First-principles data

oxidation of edge-site SiH-H at its Si-H bond on a Si₁₀ cage cluster capped with H (a model of the silicon (100) surface) by H2O2 in the presence of NH3 in water, extra explicit H2O: 3, etchant: 1 M and preassociated, oxidation: multistep / ωB97M-V/C-PCM//B3LYP-D4 (remark: this method missed its lab check; the change with temperature is unreliable; probably too high, as this functional overestimates saddles with a long O-O bond) / log10 of the Eyring rate constant per bond (s⁻¹) at 80 °C and 1 M preassociated etchant -5.8
aqueous cleavage of the Si-Si bond of Si(NH2)3-SiH3 (a cluster model of silicon-rich nitride) by F⁻, microsolvated by 3 extra waters, 1 mol/L etchant, associative route / ωB97M-V/C-PCM//B3LYP-D4 (remark: this method missed its lab check; the change with temperature is unreliable) / log10 k (Eyring, per bond, k in s⁻¹, 80 °C, 1 M etchant) 1.9
Si–O cleavage reaction Si(CH3)2(OH)–OSiH3 + HF + H3PO4 in water (cluster model of low-k OSG), 1 M pre-complexed etchant, +3 explicit H2O, associative route / ωB97M-V/C-PCM//B3LYP-D4 (remark: this method missed its lab check; the change with temperature is unreliable) / log10 of the Eyring rate constant per bond (s⁻¹) at 80 °C and 1 M preassociated etchant -1.1 / log10 of the Eyring rate constant per bond (s⁻¹) at 160 °C and 1 M preassociated etchant -0.4
Si–O bond cleavage in SiF3-OGa(OH)2(H2O) (gallium silicate cluster model) by HF2⁻ in aqueous solution, microsolvated by 3 extra waters, 1 mol/L etchant, associative route / r²SCAN-D4/SMD//B3LYP-D4 (remark: this method missed its lab check; the change with temperature is unreliable; the metal has fewer neighbors than in many solids, so may react far more easily than its film; the metal may hold too few waters; forms with a further bridge, which can be much lower, were left out) / log10 k (Eyring, per bond, k in s⁻¹, 80 °C, 1 M etchant) 5.7
Hf–O bond cleavage of the Hf(OH)3–OZr(OH)3 cluster (a doped/mixed HfO2 model) by OH⁻ in water, 3 additional explicit water molecules, 1 M etchant, hydrolysis / LC-ωPBE-D3(BJ)/SMD//B3LYP-D4 (remark: this method missed its lab check; the change with temperature is unreliable; the metal has fewer neighbors than in many solids, so may react far more easily than its film; the metal may hold too few waters; ωB97M-V's barriers on metals are below measured ones; forms with a further bridge, which can be much lower, were left out) / log10 k (Eyring, per bond, k in s⁻¹, 80 °C, 1 M etchant) 3.4
aqueous cleavage of the Si-O bond of Si(OH)2-O in the ring Si(OH)2O(SiH2O)3 (a cluster model of SiO2) by two HF, 1 M pre-complexed etchant, +3 explicit H2O, associative route / LC-ωPBE-D3(BJ)/SMD//B3LYP-D4 (remark: this method missed its lab check; the change with temperature is unreliable) / log10 of the Eyring rate constant per bond (s⁻¹) at 80 °C and 1 M preassociated etchant 2.8
the aqueous cleavage of the Si-Ge bond of SiH2(OH)-Ge(SiH3)3 (a cluster model of SiGe) by HF2⁻, 3 further explicit waters, etchant at 1 mol/L, associative path / ωB97M-V/C-PCM//B3LYP-D4 (remark: this method missed its lab check; the change with temperature is unreliable; rough, as its top isn't a saddle; ωB97M-V's barriers for Ge and SiGe are far above those from measured etch rates) / log10 k (Eyring, per bond, k in s⁻¹, 80 °C, 1 M etchant) 5.4
water-phase oxidation of Si-H in the SiGe model cluster SiH2(GeH3)-H by H2O2 with HCl, 3 extra waters included explicitly, relative to the preassociated etchant at 1 M, single-step oxidation path / PBE0-D3(BJ)/SMD//B3LYP-D4 (remark: this method missed its lab check; the change with temperature is unreliable) / log10 of the Eyring rate constant per bond (s⁻¹) at 80 °C and 1 M preassociated etchant -5.9
aqueous cleavage of the Si-H bond of Si(OSiH3)(SiH3)2-H (a cluster model of silicon's native oxide) by HF with H3O⁺, 1 M pre-complexed etchant, +3 explicit H2O, associative route / PBE0-D3(BJ)/SMD//B3LYP-D4 (remark: this method missed its lab check; the change with temperature is unreliable) / log10 of the Eyring rate constant per bond (s⁻¹) at 80 °C and 1 M preassociated etchant -0.6
Si–N bond cleavage in water of the SiON model cluster Si(OSiH3)3–NHSiH3 by F⁻ accompanied by NH4⁺, 1 M pre-complexed etchant, +3 explicit H2O, associative route / LC-ωPBE-D3(BJ)/SMD//B3LYP-D4 (remark: this method missed its lab check; the change with temperature is unreliable; ωB97M-V's Si-N barriers are far below those from measured etch rates) / log10 of the Eyring rate constant per bond (s⁻¹) at 80 °C and 1 M preassociated etchant 3.3
aqueous-phase Si–H bond scission by H2O with H3PO4 assistance in the Si model cluster Si(SiH3)2F-H, microsolvated by 3 extra waters, 1 mol/L etchant, associative route / PBE0-D3(BJ)/SMD//B3LYP-D4 (remark: this method missed its lab check; the change with temperature is unreliable) / log10 k (Eyring, per bond, k in s⁻¹, 80 °C, 1 M etchant) -0.9 / log10 k (Eyring, per bond, k in s⁻¹, 160 °C, 1 M etchant) -0.2
aqueous-phase reaction of Si(OH)3-OH with water that breaks the Si–O bond, 4 additional explicit water molecules, pure water, associative mechanism / ωB97M-V/C-PCM//B3LYP-D4 (remark: this method missed its lab check; the change with temperature is unreliable) / log10 of the pseudo-first-order Eyring rate constant per bond in s⁻¹ at 80 °C in pure water -3.2 / log10 of the pseudo-first-order Eyring rate constant per bond in s⁻¹ at 160 °C in pure water -2.3
aqueous cleavage of the Sn-O bond of Sn(OH)3-OZn(OH)(H2O)2 (a cluster model of an oxide of In, Ga, Zn or Sn, such as IGZO or ITO) by oxalic acid, 3 additional explicit H₂O, etchant at 1 mol L⁻¹, path starting with binding of the new group at the metal center / r²SCAN-D4/SMD//B3LYP-D4 (remark: this method missed its lab check; the change with temperature is unreliable; the metal has fewer neighbors than in many solids, so may react far more easily than its film; the metal may hold too few waters; ωB97M-V's barriers on metals are below measured ones; forms with a further bridge, which can be much lower, were left out) / log10 k (Eyring, per bond, k in s⁻¹, 80 °C, 1 M etchant) 1.3
aqueous-phase scission of the silicon–oxygen bond in SiF3-OSi(OH)3 (a molecular model for SiO2) by H3PO4, microsolvated by 4 extra waters, 1 mol/L etchant, associative route / PBE0-D3(BJ)/SMD//B3LYP-D4 (remark: this method missed its lab check; the change with temperature is unreliable; the vibrations don't confirm a saddle) / log10 k (Eyring, per bond, k in s⁻¹, 80 °C, 1 M etchant) 4.6 / log10 k (Eyring, per bond, k in s⁻¹, 160 °C, 1 M etchant) 3.9
the aqueous cleavage of the Si-N bond of Si(NH2)3-NH2 (a cluster model of silicon nitride) by HF2⁻, no further explicit waters, etchant at 1 mol/L, associative path / r²SCAN-D4/SMD//B3LYP-D4 (remark: this method missed its lab check; the change with temperature is unreliable; with so few waters the barrier may be far off; ωB97M-V's Si-N barriers are far below those from measured etch rates) / log10 k (Eyring, per bond, k in s⁻¹, 80 °C, 1 M etchant) 2.0
the aqueous cleavage of the Ti-O bond of Ti(OSiH3)2(OH)-OSiH3 (a cluster model of a silicate of Ti) by OH⁻, 3 further explicit waters, etchant at 1 mol/L, hydrolysis / LC-ωPBE-D3(BJ)/SMD//B3LYP-D4 (remark: this method missed its lab check; the change with temperature is unreliable; the metal has fewer neighbors than in many solids, so may react far more easily than its film; the metal may hold too few waters; ωB97M-V's barriers on metals are below measured ones; forms with a further bridge, which can be much lower, were left out) / log10 k (Eyring, per bond, k in s⁻¹, 80 °C, 1 M etchant) 8.4
the aqueous oxidation of the Si-H bond of SiH2(SiH3)-H (a cluster model of silicon) by H2SO5, 3 further explicit waters, etchant at 1 mol/L, its parts already together, one-step oxidation / PBE0-D3(BJ)/SMD//B3LYP-D4 (remark: this method missed its lab check; the change with temperature is unreliable; B3LYP-D4 and ωB97M-V disagree, so the saddle may be misplaced) / log10 of the Eyring rate constant per bond (s⁻¹) at 80 °C and 1 M preassociated etchant -4.8 / log10 of the Eyring rate constant per bond (s⁻¹) at 130 °C and 1 M preassociated etchant -3.5
aqueous-phase reaction of HF with Si(OH)3-Si(SiH3)3 (Si cluster model) that breaks the Si-Si bond, microsolvated by 3 extra waters, 1 mol/L etchant, associative route / LC-ωPBE-D3(BJ)/SMD//B3LYP-D4 (remark: this method missed its lab check; the change with temperature is unreliable) / log10 k (Eyring, per bond, k in s⁻¹, 80 °C, 1 M etchant) 0.8
wet-etch acid hydrolysis of the Si-O bond of Si(C6H5)(OH)2-OSiH3 by H3O⁺ in water (cluster model of a low-κ film or silane monolayer), microsolvated by 3 extra waters, 1 mol/L etchant, associative route / r²SCAN-D4/SMD//B3LYP-D4 (remark: this method missed its lab check; the change with temperature is unreliable; probably too high, as the hydronium must stay beside the bond) / log10 k (Eyring, per bond, k in s⁻¹, 80 °C, 1 M etchant) -0.2 / log10 k (Eyring, per bond, k in s⁻¹, 160 °C, 1 M etchant) 0.4
SiH(SiH3)2-H + HO2⁻ reaction (aqueous Si-H oxidation, cluster model of Si), stepwise oxidation mechanism, 6 additional explicit waters, etchant concentration 1 mol/L / PBE0-D3(BJ)/SMD//B3LYP-D4 (remark: this method missed its lab check; the change with temperature is unreliable) / log10 k (Eyring, per bond, k in s⁻¹, 80 °C, 1 M etchant) 0.2
the aqueous oxidation of the Si-Sb bond of SiH2(OH)-SbH2 (a cluster model of antimony-doped silicon) by H2O2 with F⁻, 3 further explicit waters, etchant at 1 mol/L, its parts already together, multistep oxidation / ωB97M-V/C-PCM//B3LYP-D4 (remark: this method missed its lab check; the change with temperature is unreliable) / log10 of the Eyring rate constant per bond (s⁻¹) at 80 °C and 1 M preassociated etchant 2.9
aqueous-phase Si–C scission by NH2O⁻ in the Si(OH)F2-CH2SiH3 cluster model of SiC or SiCO, microsolvated by 3 extra waters, 1 mol/L etchant, associative route / DLPNO-CCSD(T)/CBS//B3LYP-D4 plus ωB97M-V/SMD solvation (remark: this method missed its lab check; the change with temperature is unreliable) / log10 k (Eyring, per bond, k in s⁻¹, 80 °C, 1 M etchant) -5.8
wet-etch step in which aqueous OH⁻ and N(CH3)4⁺ together break the Ge-Si bond of the SiGe model Ge(OH)3-SiH3, 1 M pre-complexed etchant, +3 explicit H2O, associative route / PBE0-D3(BJ)/SMD//B3LYP-D4 (remark: this method missed its lab check; the change with temperature is unreliable; ωB97M-V's barriers for Ge and SiGe are far above those from measured etch rates) / log10 of the Eyring rate constant per bond (s⁻¹) at 80 °C and 1 M preassociated etchant 0.5
breaking of the Si-O bond in Si(OH)3-OAl(OH)3⁻ by OH⁻ in aqueous solution, with the anion as a cluster model of a silicate of Al, microsolvated by 3 extra waters, 1 mol/L etchant, associative route / ωB97M-V/SMD//B3LYP-D4 (remark: this method missed its lab check; continuum solvation is poor at so high a charge; the metal has fewer neighbors than in many solids, so may react far more easily than its film; the metal may hold too few waters; forms with a further bridge, which can be much lower, were left out) / log10 k (Eyring, per bond, k in s⁻¹, 25 °C, 1 M etchant) 0.6
OH⁻-mediated Ta–O bond scission in the Ta2O5 model cluster TaO(OH)2-OTaO(OH)2 in water, 6 additional explicit water molecules, 1 M etchant, hydrolysis / LC-ωPBE-D3(BJ)/SMD//B3LYP-D4 (remark: this method missed its lab check; the change with temperature is unreliable; the metal has fewer neighbors than in many solids, so may react far more easily than its film; the metal may hold too few waters; ωB97M-V's barriers on metals are below measured ones; forms with a further bridge, which can be much lower, were left out) / log10 k (Eyring, per bond, k in s⁻¹, 80 °C, 1 M etchant) 3.9
cleavage of the Si–Si bond in the Si cluster model SiF3-Si(OH)3 by aqueous HF2⁻, microsolvated by 3 extra waters, 1 mol/L etchant, associative route / ωB97M-V/C-PCM//B3LYP-D4 (remark: this method missed its lab check; the change with temperature is unreliable) / log10 k (Eyring, per bond, k in s⁻¹, 80 °C, 1 M etchant) 5.7
the aqueous cleavage of the Ge-Ge bond of Ge(SiH3)2(OH)-GeH3 (a cluster model of SiGe) by HF2⁻, 3 further explicit waters, etchant at 1 mol/L, direct path with no adduct / PBE0-D3(BJ)/SMD//B3LYP-D4 (remark: this method missed its lab check; the change with temperature is unreliable; ωB97M-V's barriers for Ge and SiGe are far above those from measured etch rates) / log10 k (Eyring, per bond, k in s⁻¹, 80 °C, 1 M etchant) -8.1
the aqueous cleavage of the Si-O bond of Si(OSiH3)F2-OSiH3 (a cluster model of SiO2) by acid hydrolysis with H3O⁺, 6 further explicit waters, etchant at 1 mol/L, associative path / r²SCAN-D4/SMD//B3LYP-D4 (remark: this method missed its lab check; the change with temperature is unreliable; probably too high, as the hydronium must stay beside the bond) / log10 k (Eyring, per bond, k in s⁻¹, 80 °C, 1 M etchant) 2.8 / log10 k (Eyring, per bond, k in s⁻¹, 160 °C, 1 M etchant) 2.7
the aqueous cleavage of the B-N bond of B(NH2)2-NHB(NH2)2 (a cluster model of boron nitride) by water (helped by H3PO4), 3 further explicit waters, etchant at 1 mol/L, associative path / r²SCAN-D4/SMD//B3LYP-D4 (remark: this method missed its lab check; the change with temperature is unreliable; probably overstates the barrier, as another protonated group would leave first) / log10 k (Eyring, per bond, k in s⁻¹, 80 °C, 1 M etchant) 3.9 / log10 k (Eyring, per bond, k in s⁻¹, 160 °C, 1 M etchant) 5.6
Si-O bond-breaking step in wet etching of SiO2 (modeled by the Si(OSiH3)F2-OSiH3 cluster) by liquid water, A-type (associative) path, +1 explicit H2O, neat water / r²SCAN-D4/SMD//B3LYP-D4 (remark: this method missed its lab check; the change with temperature is unreliable) / log10 of the pseudo-first-order Eyring rate constant per bond in s⁻¹ at 80 °C in pure water 2.5 / log10 of the pseudo-first-order Eyring rate constant per bond in s⁻¹ at 160 °C in pure water 2.7
OH⁻-mediated Si–Ge bond scission in the SiGe model cluster SiH(GeH3)(SiH3)-GeH3 in water, microsolvated by 3 extra waters, 1 mol/L etchant, associative route / ωB97M-V/C-PCM//B3LYP-D4 (remark: this method missed its lab check; the change with temperature is unreliable; ωB97M-V's barriers for Ge and SiGe are far above those from measured etch rates) / log10 k (Eyring, per bond, k in s⁻¹, 80 °C, 1 M etchant) 4.9
aqueous cleavage of the Si-O bond of Si(OH)2-O in the ring Si(OH)2O(SiH2O)4 (a cluster model of SiO2) by HO2⁻ (keeping its O-O bond), microsolvated by 3 extra waters, 1 mol/L etchant, associative route / r²SCAN-D4/SMD//B3LYP-D4 (remark: this method missed its lab check; the change with temperature is unreliable) / log10 k (Eyring, per bond, k in s⁻¹, 80 °C, 1 M etchant) 4.6